We ran r²SCAN on Bi substituting for S (site 2 of 10) in AgZn3InS5 (space group P1) (1 in 20) and found that its net μ_spin per cell is 1 μ_B and its maximum site-projected spin moment is 0.247 μ_B.